Calculated properties

Task: estimate the B2GP-PLYP-D3(BJ)//ωB97X-D3(BJ) result for the EI fragmentation Co(CF$_3$)(CO)$_4$ + e⁻ → [CF$_3$]⁺ + Co(CO)$_4$ + 2e⁻ (gas phase) (remark: not checked against measurements; the double hybrid and the other functionals disagree; spin-contaminated).
Answer: thermochemical threshold energy at 0 K 12.08 eV

Q: What does r²SCAN give for Zn2SnO4 (P4122) with Ti on 12.5% of the Zn sites (3.1×10²¹ cm⁻³) (periodic array of neutral dopants, site beside 6 O, at the undoped r2SCAN lattice, no spin-orbit coupling) (remark: the same calculation in HSE06 missed its lab check; the mass is rough, as the band is strongly mixed)?
A: The optical effective mass of the electrons is 0.707 m_e and the unscreened plasma energy is 2.45 eV.

Q: What does r2SCAN on HSE06 geometries give for interstitial Na neighboring substitutional Au in c-silicon (charge +1, spin 1/2, about Cs symmetry, nucleus: Si with 4 Si at 2.35 to 2.36 Å, 3.77 Å from the atom with the most spin, mean of 2 alike) (remark: the ground state is unsure; the isotropic part lacks core polarization)?
A: The isotropic ²⁹Si hyperfine coupling a is -19.1 MHz and the axial ²⁹Si hyperfine coupling b (A∥ = a + 2b) is -4.55 MHz.

Task: estimate the r²SCAN result for an O vacancy with 2 N in place of 2 O beside it near the interface of amorphous Al2O3 on β-Ga2O3(-201) (1.1 Å into the β-Ga2O3 from interface 1) (remark: one site in one model; involves a charge at which two N have bonded as N2 or its anion; the defect moves or rebonds away from this site; includes a wider rearrangement of the stack; a broken-symmetry spin state; the same calculation in HSE06 missed its lab check).
Answer: transition level above valence band of β-Ga2O3 (+6/+2) 0.84 eV and transition level above valence band of β-Ga2O3 (+4/+2) 0.78 eV

Task: estimate the DD-PBE0 on HSE06 geometries result for Mg replacing Ga neighboring Ca replacing Ga in wurtzite gallium nitride in P6$_3$mc (charge 0, spin 1, about C1 symmetry, nucleus: Ga with 4 N at 1.93 to 1.95 Å, 5.38 Å from the atom with the most spin).
Answer: quadrupole coupling eQVzz/h of ⁶⁹Ga 19.9 MHz and net spin on the atom (in its Voronoi cell) -0.007 electrons

Task: estimate the PBEsol on HSE06 geometries result for Hf replacing Zr neighboring Ga replacing Zr in baddeleyite (zirconia) (charge 0, spin 1/2, about C1 symmetry) (remark: a lower, rearranged state exists).
Answer: net spin on all the Ga atoms -0.01 electrons, net spin on all the Hf atoms 0.00 electrons, net spin on all the O atoms 1.04 electrons and net spin on all the Zr atoms -0.04 electrons

Q: What does r²SCAN give for an O atom (bonded to 2 Ga; 2.61 Å from the defect) at an O vacancy holding one H (charge +1; as H on metal; the missing O was bonded to 2 Ga and 1 Zn; nearest metals Ga at 1.7 Å, Ga at 2.2 Å, Zn at 2.7 Å, Ga at 2.9 Å and Ga at 3.5 Å) in a-In–Ga–Zn–O with cation ratio In:Ga:Zn = 1:4:1 (remark: such values missed their lab check; a learned potential made the glass; the sign means little, as η is near 1)?
A: The quadrupole coupling C_Q of ¹⁷O is 4.82 MHz and the field-gradient asymmetry η is 0.96.

Q: What does r2SCAN on HSE06 geometries give for Ni on Si's site in Si2N2O in Cmc21 (charge +1, spin 5/2, about C1 symmetry, nucleus: Si with 1 O at 1.61 Å and 3 N at 1.70 to 1.75 Å, 3.06 Å from the atom with the most spin) (remark: the isotropic part lacks core polarization)?
A: The isotropic ²⁹Si hyperfine coupling a is 3.89 MHz and the axial ²⁹Si hyperfine coupling b (A∥ = a + 2b) is -0.30 MHz.

Q: What does HSE give for a near-interface Ge DB (three Ge back bonds) with extra H in GeO$_2$/Ge(001) (1.4 Å into the Ge from interface 2) (remark: one site in one model; shallow levels aren't counted; a lower structure may be missing)?
A: The stable charge across the gap of Ge is 0.00 e.

Task: estimate the rev-vdW-DF2//r2SCAN+rVV10 result for PH$_3$ on chlorinated α-phase Al$_2$O$_3$(0001), terminal Cl density 5.1 nm⁻², bridging OH density 5.1 nm⁻² (coverage 0.73 per nm², intact) (remark: not checked against measurements).
Answer: adsorption energy (negative if bound) -0.37 eV

Task: estimate the PBEsol on rescaled r2SCAN geometries result for the C-N pair (interstitial C and interstitial N) in Co in Fm-3m (108-site supercell) (remark: not checked against measurements).
Answer: binding energy (of the most stable configuration found, positive if they attract) -0.036 eV

Q: What does ωB97M(2) with measured sublimation enthalpies and rev-vdW-DF2's formation energy of the solid give for the reaction Cu(hfac)(cod)(g) + 2 Al(C2H5)3(g) → CuAl2(s) + cod(g) + 3/5 CHCCHCCF2(g) + 6 C2H4(g) + 2 CO(g) + 1/2 H2(g) + 24/5 HF(g) (cod: 1,5-cyclooctadiene, hfac: hexafluoroacetylacetonate) (remark: the same calculation in ωB97M-V missed its lab check)?
A: The reaction enthalpy at 298 K is 6.38 eV.

Q: What does rev-vdW-DF2 with HSE06 band edges give for Gd replacing Pb in galena (lead sulfide) in Fm$\bar{3}$m (with the pure elements as reservoirs) (remark: the guest's 4f shell is frozen; not checked against measurements)?
A: The formation energy with Fermi level in mid gap is -3.79 eV and the most stable charge with Fermi level in mid gap is 1 e.

Task: estimate the collision-limit rate theory on r2SCAN-D4//ωB97X-D3(BJ) result for the metathesis reaction Zr(CH$_3$)F$_3$ + Al(CH$_3$)$_3$ → Zr(CH$_3$)$_2$F$_2$ + Al(CH$_3$)$_2$F in the gas phase (remark: not checked against measurements; no saddle was found, and the real rate may be far lower; the pair may be trapped as a complex).
Answer: log10 of an upper bound on the rate constant in cm³ molecule⁻¹ s⁻¹ (100 °C, high-pressure limit) -12.3, log10 of an upper bound on the rate constant in cm³ molecule⁻¹ s⁻¹ (200 °C, high-pressure limit) -11.4, log10 of an upper bound on the rate constant in cm³ molecule⁻¹ s⁻¹ (300 °C, high-pressure limit) -10.8 and log10 of an upper bound on the rate constant in cm³ molecule⁻¹ s⁻¹ (400 °C, high-pressure limit) -10.5

Q: What does r²SCAN give for an O atom (neighbours Ga at 1.88 Å (which has 4 O), Zn at 1.95 Å (4 O), Zn at 1.99 Å (4 O), Zn at 2.01 Å (5 O)) in a-Ga-Zn-O (cation ratio Ga:Zn = 1:5) (defect-free, quenched sample 3) (remark: not checked against measurements; a learned potential made the glass)?
A: The initial-state O 1s binding-energy shift (relative to its element's mean in the defect-free film) is 0.06 eV.

Task: estimate the rev-vdW-DF2 with HSE06 band edges result for interstitial W in silicon carbodiimide nitride (Si$_2$CN$_4$) in Aea2 (with the pure elements as reservoirs) (remark: a lower state may be missing; not checked against measurements).
Answer: formation energy with Fermi level in mid gap 2.76 eV and most stable charge with Fermi level in mid gap 0.00 e

Q: What does GGA-PBEsol give for the band of the O-H stretch of weakly hydrogen-bonded OH bonded to Si (one mode per cell) at the reacting site before the step O-HfCl3* + iPrOH → O-HfCl2(OiPr)* + HCl (earlier: HfCl4 binds at O-H and loses Cl as HCl) on α-cristobalite SiO2(101) with 4.9 single silanols per nm² (1.6 nm² cell) (remark: not checked against measurements; rough, from few k-points)?
A: The infrared intensity (per cell, summed over both in-plane directions) is 450 km/mol.

Task: estimate the r2SCAN ΔSCF on r2SCAN+rVV10 geometries result for an F atom (bonded to W; one of 6 alike) of intact adsorbed WF6 on bare, unpassivated (110) GaAs (coverage 0.74 per nm²) (remark: not checked against measurements).
Answer: initial-state part of the F 1s shift (relative to F bonded to W in gaseous WF6) -1.13 eV

Q: What does HSE give for interstitial Cu neighboring Lu replacing Hf in monoclinic hafnium oxide in P2$_1$/c (charge -1, spin 1/2, about C1 symmetry, nucleus: Hf with 7 O at 2.08 to 2.30 Å and 1 Cu at 2.59 Å, 2.59 Å from the atom with the most spin) (remark: hardly checked against measurements for such a metal; this charge is never the stable one; the orbital term is left out, and may be large; the isotropic part lacks core polarization)?
A: The principal ¹⁷⁷Hf hyperfine value (smallest in size) is 21.7 MHz, the principal ¹⁷⁷Hf hyperfine value (middle in size) is 25.6 MHz and the principal ¹⁷⁷Hf hyperfine value (largest in size) is 49.3 MHz.

Q: What does rev-vdW-DF2//r2SCAN+rVV10 give for the reaction H2(g) + CH3* → H* + CH4(g) (exchange with a surface group; the molecule's H atom bonds to the surface group's C atom, and the rest of the molecule stays on the surface) at a surface Ga atom on otherwise clean GaSb(110) surface (a neighbouring Sb bears H, 1.58 nm² cell) (remark: not checked against measurements)?
A: The adsorption energy before reaction (negative if bound) is -0.06 eV, the reaction energy (from the separated reactants to the separated products) is -0.08 eV, the reaction energy (from the separated reactants to the separated products, at the best site found) is -0.31 eV, the reaction energy (from the separated reactants to the adsorbed products, before desorption) is -0.24 eV and the desorption energy of the gaseous product is 0.16 eV.

Task: estimate the r2SCAN+rVV10 result for a Cl atom (bonded to In, and to Cu of the surface; one of 3 alike) of intact adsorbed InCl3 on pristine copper (111) substrate (coverage 1.14 per nm²) (remark: at best metastable, as a reacted form is lower).
Answer: bond length Cl-In 2.50 Å, bond length Cl-Cu (to the surface) 2.53 Å and height above the adsorbate-free surface's top heavy atom 2.7 Å

Task: estimate the r²SCAN result for the 12 O atoms (those within 4 Å of the defect) at an O vacancy (charge +2; the missing O was bonded to 2 Ga and 1 Zn; nearest metals Ga at 1.8 Å, Zn at 2.3 Å, Ga at 2.4 Å, Ga at 3.1 Å and Ga at 3.1 Å) in a-Ga-Zn-O (cation ratio Ga:Zn = 2:1) (remark: not checked against measurements; a learned potential made the glass; without the cell's charged background, about 0.2 eV higher per unit of positive charge).
Answer: mean initial-state O 1s binding-energy shift (relative to the same atoms without the defect) 0.24 eV

Q: What does r²SCAN give for an In atom (bonded to 6 O; 3.84 Å from the defect) at interstitial H (charge +1; as a hydroxyl; nearest metals Ga at 2.5 Å, In at 2.6 Å, In at 2.9 Å, In at 3.0 Å and In at 3.1 Å) in a-In-Ga-O (cation ratio In:Ga = 3:1) (remark: such values missed their lab check, which had only other elements; a learned potential made the glass)?
A: The quadrupole coupling C_Q of ¹¹⁵In is 230 MHz and the field-gradient asymmetry η is 0.15.

Q: What does harmonic transition-state theory on r2SCAN+rVV10//rev-vdW-DF2 give for the reaction Mo((CH3)3CN)2(N(CH3)2)2* → Mo((CH3)3CN)2(CH3NCH2)(N(CH3)2)* + H* on Si-terminated tetragonal MoSi2(112) precovered with 4.8 H per nm² (1.65 nm² cell) (remark: the same calculation in rev-vdW-DF2 missed its lab check on clean surfaces' barriers; the barrier may be far too high, as the path may not begin at the reactant's lowest pose; the surface itself rearranges; the layer rearranges into a higher form than its reference, and a lower one may exist; may be too fast, as any rise to the separated fragments isn't counted)?
A: The log10 of the forward rate constant in s⁻¹ (200 °C) is 0.9, the log10 of the forward rate constant in s⁻¹ (300 °C) is 2.8, the log10 of the forward rate constant in s⁻¹ (400 °C) is 4.1 and the log10 of the reaction probability per collision from the gas (300 °C, if the layer doesn't block it) is 0.0.

Task: estimate the HISS result for Li replacing Al in wurtzite aluminum nitride in P6$_3$mc (net spin 1 μB at charge -1 and 0 μB at charge -2) (remark: such values missed their lab check).
Answer: vertical emission energy if radiative (electron capture at charge -1) 3.32 eV, vertical photoionization energy (electron release from charge -2) 5.29 eV, vertical emission energy if radiative (hole capture at charge -2) 1.32 eV and vertical photoionization energy (hole release from charge -1) 3.29 eV

Q: What does CCSD(T)//ωB97X-D3(BJ) give for the reaction of SiCl(CH$_3$)$_3$ with HI to form SiClI(CH$_3$)$_2$ and CH$_4$ in the gas phase?
A: The reaction enthalpy at 298 K is -82.0 kJ/mol.

Q: What does r2SCAN+rVV10 on rescaled rev-vdW-DF2 geometries give for substitutional S at the Ti site 2.8 Å below the Si/Ti-terminated C54-TiSi$_2$(131) surface (axes a < b < c, S relaxes off the site) (remark: the same calculation in rev-vdW-DF2 missed its lab check on pure metals; metastable, as a structure with a displaced host atom lies lower)?
A: The substitution energy (S taken from gaseous H2S minus H2, Ti returned to solid Ti) is 3.91 eV and the segregation energy (from the like site 4.6 Å deep, negative if this site is favored) is 0.11 eV.

Task: estimate the RPBE//rev-vdW-DF2 result for the reaction Pt(acac)2(g) + 3/4 Zn(C2H5)2(g) → Pt(s) + 3/4 Zn(g) + 7/4 Hacac(g) + 15/8 C2H4(g) + 1/2 CO(g) (Hacac: acetylacetone (enol), acac: acetylacetonate) (remark: this method missed its lab check, putting depositions too far uphill).
Answer: electronic reaction energy 0.56 eV, reaction free energy with each gas at 1 bar (200 °C) -1.88 eV, reaction free energy with each gas at 1 bar (300 °C) -2.34 eV and reaction free energy with each gas at 1 bar (400 °C) -2.79 eV

Task: estimate the result of a mean-field microkinetic model on optB88-vdW//rev-vdW-DF2 (worse than guessing on published processes) for thermal ALD of CoSi2 on Co/Si-terminated CoSi2(110) from CoCl2, then SiH3N(CH3)2 (doses: 10 Pa for 2 s then 100 Pa for 10 s, with 5 s purges) (remark: this model missed its lab check; growth may be false or begin too cold, as the functionals may put it too far downhill; growth from the precursor alone may be false; some by-products' volatility is assumed; saturation is unsure, as dense layers rebuild the surface; unlimited, CVD-like growth from an endless supply of gas, with solid C favoured; the amount may depend on the film's assumed reach).
Answer: net Co growth per cycle (400 °C) 35 atoms/nm² and net Si growth per cycle (400 °C) 69 atoms/nm²

Q: What does HSE give for a Ga vacancy near the interface of amorphous SiO2 on amorphous InGaZnO4 (2.6 Å into the amorphous InGaZnO4 from interface 1) (remark: one site in one model; a metastable level; the glass itself may hold the carrier; includes a wider rearrangement of the stack; this method missed its lab check)?
A: The transition level above valence band of amorphous InGaZnO4 (0/-1) is 0.92 eV and the transition level above valence band of amorphous InGaZnO4 (-1/-2) is 1.91 eV.

Q: What does ωB97M-V/SMD//B3LYP-D4 give for the aqueous cleavage of the Si-Si bond of Si(SiH3)(OH)2-SiH3 (a cluster model of silicon) by OH⁻ (no further explicit waters, etchant at 1 mol/L, associative path) (remark: this method missed its lab check; with so few waters the separated reactants lie too high, so the etchant seems too reactive)?
A: The electronic energy of the reactant complex relative to the separated reactants is -87.8 kJ/mol, the electronic energy of the first transition state relative to the separated reactants (Si-O forms) is -42.4 kJ/mol, the electronic energy of the first intermediate relative to the separated reactants (adduct) is -88.2 kJ/mol, the electronic energy of the second transition state relative to the separated reactants (Si-Si breaks) is -85.6 kJ/mol, the electronic energy of the second intermediate relative to the separated reactants (with the bond broken and a new group on the center) is -106.2 kJ/mol and the electronic energy of the third transition state relative to the separated reactants (H transfer) is -90.1 kJ/mol.

Q: What does r²SCAN give for an O atom (bonded to 2 Ga and 1 Zn; 3.28 Å from the defect) (the higher in shift of 2 such) at an O vacancy (charge +2; the missing O was bonded to 3 Ga and 1 Zn; nearest metals Ga at 1.9 Å, Ga at 2.3 Å, Zn at 2.5 Å, Ga at 2.8 Å and Ga at 3.0 Å) in amorphous Ga-Zn oxide (Ga:Zn = 5:1) (remark: not checked against measurements; a learned potential made the glass; includes a lasting rearrangement of the glass; without the cell's charged background, about 0.2 eV higher per unit of positive charge; with the core hole its sign may differ)?
A: The initial-state O 1s binding-energy shift (relative to its element's mean in the defect-free film) is -0.14 eV and the initial-state O 1s binding-energy shift (relative to the same atom without the defect) is 0.07 eV.